Si(110) with H termination away from the reaction site, reaction SnCl2(g) → SnCl2* (addition to dangling bonds; the Sn atom bridges the two sites) at two bonded surface atoms (bare Si and bare Si), 1.25 nm² slab cell
functional: HSE06-D3(BJ)//r2SCAN+rVV10 with a ωB97M-V cluster correction
remark: r2SCAN+rVV10 missed its lab check on barriers; a barrierless path may exist; a lower path may exist
forward reaction barrier from the adsorbed state: 0.20 eV
TS energy vs. separated reactants: -0.80 eV
energy barrier of the reverse step: 0.30 eV

amorphous SiO2 with 4.1 OH per nm², reaction O-H* + Si(OEt)4 → O-Si(OEt)3* + EtOH (first ligand exchange), 1.45 nm² cell
functional: HSE06-D3(BJ)//r2SCAN+rVV10
remark: r2SCAN+rVV10 missed its lab check on barriers; one patch of a glass that a learned potential made
forward reaction barrier from the adsorbed state: 1.51 eV
TS energy vs. separated reactants: -0.11 eV
activation energy of the reverse reaction starting from the adsorbed products: 1.49 eV